First-principles data

SnGe7S2Se6 (space group Pm, #6), biaxial ε_∥ = +1.6%, (001) plane / GGA-PBEsol / hole mass (harmonic mean over directions) 0.593 m_e
gallium aluminum arsenide GaAl2As3 (space group Imm2, #44), biaxial ε_∥ = +2%, (001) plane / GGA-PBEsol / hole mass (harmonic mean over directions) 0.164 m_e / energy relative to the unstrained cell 5.913 meV/atom / mean in-plane stress, positive in tension 2.041 GPa